Computed values

| Compound | Symmetry | Case | Theory | Remark | Result |
|---|---|---|---|---|---|
| low quartz (silica) | - | Au<sub>i</sub>, charge +2, spin 1/2, about C2 symmetry, nucleus: O with 2 Si at 1.62 to 1.66 Å, 2.58 Å from the atom with the most spin, mean of 2 alike | HSE06 | - | isotropic ¹⁷O hyperfine coupling a -22.3 MHz; axial ¹⁷O hyperfine coupling b (A∥ = a + 2b) -5.73 MHz; quadrupole coupling eQVzz/h of ¹⁷O -5.10 MHz; field-gradient asymmetry η 0.75; net spin on the atom (in its Voronoi cell) 0.033 electrons; net s spin on the atom (in its PAW sphere) 0.003 electrons |
| amorphous In-Ga-Zn-O (In:Ga:Zn = 3:1:1) | - | O atom (bonded to 3 In and 1 Zn; 3.09 Å from the defect) at an O vacancy holding two H (charge 0; as two H on metals; the missing O was bonded to 3 In; nearest metals In at 2.0 Å, In at 2.2 Å, In at 2.5 Å, Zn at 2.6 Å and In at 3.6 Å) | HSE06 on r²SCAN geometries | such values missed their lab check; a learned potential made the glass; the sign means little, as η is near 1 | quadrupole coupling C_Q of ¹⁷O -2.04 MHz |
| IrAl | Pm-3m | free-standing 2.33 nm thick (110) film, 11 atomic layers, 300 K, current along [1-10] | RPBE on rescaled r²SCAN geometries | not checked against measurements | ballistic conductance per width (Fermi level shifted by -0.2 eV) 9.13 G₀/nm; ballistic conductance per width (Fermi level shifted by -0.1 eV) 8.31 G₀/nm; ballistic conductance per width (Fermi level shifted by +0.1 eV) 8.00 G₀/nm; ballistic conductance per width (Fermi level shifted by +0.2 eV) 9.49 G₀/nm |
| Si2N2O | Cmc21 | C on N's site next to a vacancy of N, charge -1, spin 1/2, about C1 symmetry, nucleus: Si with 1 O at 1.62 Å and 3 N at 1.70 to 1.72 Å, 2.95 Å from the atom with the most spin | HSE06 | the isotropic part lacks core polarization | principal ²⁹Si hyperfine value (smallest in size) -30.1 MHz; principal ²⁹Si hyperfine value (middle in size) -30.3 MHz; principal ²⁹Si hyperfine value (largest in size) -37.1 MHz |
| excess Ba atom in non-crystalline Al<sub>2</sub>O<sub>3</sub> | - | q = +2, midgap Fermi level, mean over the most stable site in each supercell | r²SCAN+rVV10 on r²SCAN geometries | not checked against measurements; a learned potential made the glass; the glass settled further in some cells | solution energy (against bulk Ba) -2.89 eV; solution energy (against a free Ba atom) -5.08 eV |
| amorphous Ga<sub>2</sub>O<sub>3</sub> (a-Ga<sub>2</sub>O<sub>3</sub>) | - | Ga atom (bonded to 5 O at 1.90 to 2.11 Å), melt-quench model no. 4, without defects | r2SCAN | such values missed their lab check; a learned potential made the glass; the sign means little, as η is near 1 | quadrupole coupling C_Q of ⁷¹Ga -19.3 MHz; field-gradient asymmetry η 1 |
| amorphous InGaZnO<sub>4</sub> (a-InGaZnO<sub>4</sub>) | - | In atom (neighbours O at 2.04, 2.14, 2.19 and 2.19 Å; nearest metal Zn at 3.13 Å; 1.96 Å from the defect) with the most spin in its sphere at an O vacancy (charge +1; the missing O was bonded to 3 In and 1 Zn; nearest metals Zn at 1.8 Å, In at 2.0 Å, In at 2.3 Å, In at 2.5 Å and Ga at 3.6 Å) | HSE06 on r²SCAN geometries | a learned potential made the glass; this form is never the stable one in HSE06 | net s spin on the atom (in its PAW sphere) 0.042 electrons; net p spin on the atom (in its PAW sphere) 0.039 electrons; net d spin on the atom (in its PAW sphere) 0.013 electrons |
| diffusion of the pair of substitutional Si and a vacancy on Ti sites along the Σ5 (210)[001] symmetric tilt grain boundary in rock-salt TiN | - | - | PBEsol | not checked against measurements; not relaxed in its magnetic state | segregation energy from the same defect in bulk TiN (negative if bound) -1.09 eV |
| 5-coordinated surface site of ScF<sub>3</sub> (100) | - | reaction Sc* + F* + CH3OH(g) → Sc(OCH3)* + HF(g) at a top Sc atom (originally bonded to 5 F), 1.62 nm^2 surface supercell | r²SCAN+rVV10 | not checked against measurements | reaction energy of the ligand's uptake 0.32 eV |
| Si(100)-(2×1) with H-Si-Si-H surface dimers (one H per dimer atom) | - | reaction Si-H* + MoOF4 → Si-F* + MoHOF3, simulation cell cross-section 1.18 nm² | HSE06-D3(BJ)//r²SCAN+rVV10 with a CCSD(T) cluster correction | not checked against measurements | reaction energy (from the separated reactants to the adsorbed products) -0.62 eV |
| amorphous In-Ga-Zn-O (In:Ga:Zn = 4:2:3) | - | Zn atom (bonded to 4 O; to 5 O without the defect; 3.52 Å from the defect) at interstitial H (charge +1; as a hydroxyl; nearest metals In at 2.6 Å, In at 2.7 Å, Zn at 2.9 Å, In at 3.2 Å and In at 3.3 Å) | LAK on r²SCAN geometries | such values missed their lab check; a learned potential made the glass | quadrupole coupling C_Q of ⁶⁷Zn -28.7 MHz |
| amorphous In-Ga-Zn-O (In:Ga:Zn = 2:2:1) | - | O atom (bonded to 1 In, 1 Ga and 2 Zn at 1.84 to 2.39 Å), melt-quench model no. 4, without defects | r²SCAN with semicore states | such values missed their lab check; a learned potential made the glass | quadrupole coupling C_Q of ¹⁷O -3.16 MHz |
| CoSi2 | Fm-3m | off-center Ti on Co's site | LAK + defect scattering theory | not checked against measurements | residual resistivity in the dilute limit 18.3 μΩ cm per at.% |
| amorphous In-Ga-Zn-O (In:Ga:Zn = 2:3:1) | - | In atom (bonded to 6 O at 2.08 to 2.28 Å), melt-quench model no. 2, without defects | LAK on r²SCAN geometries | such values missed their lab check, which had only other elements; a learned potential made the glass | quadrupole coupling C_Q of ¹¹⁵In 188 MHz |
| thermally activated ALD of NiAl by successive exposure of the mixed aluminum/nickel-terminated NiAl(110) surface to Ni(CO)<sub>4</sub>, Al(N(CH<sub>3</sub>)<sub>2</sub>)3 and H<sub>2</sub> | - | doses: 10 Pa for 2 s then 100 Pa for 10 s then 100 Pa for 10 s, with 5 s purges | a mean-field microkinetic model on r²SCAN+rVV10//rev-vdW-DF2 (worse than guessing on published processes) | this model missed its lab check; growth from the precursor alone may be false; the model has no sink for the precursor's carbon, so any that stays limits growth; unlimited, CVD-like growth from an endless supply of gas, off the film's composition, with solid Al2O3 favoured | net Al growth per cycle (400 °C) 460 atoms/nm²; net Ni growth per cycle (400 °C) 17000 atoms/nm² |
| amorphous In-Zn oxide (In:Zn = 1:1) | - | O atom (bonded to 4 Zn; 2.84 Å from the defect) at an O vacancy holding one H (charge +1; as H on metal; the missing O was bonded to 1 In and 3 Zn; nearest metals Zn at 1.9 Å, Zn at 2.0 Å, Zn at 2.1 Å, Zn at 2.7 Å and In at 3.0 Å) | LAK on r²SCAN geometries | such values missed their lab check; a learned potential made the glass; includes a lasting rearrangement of the glass | quadrupole coupling C_Q of ¹⁷O -1.97 MHz |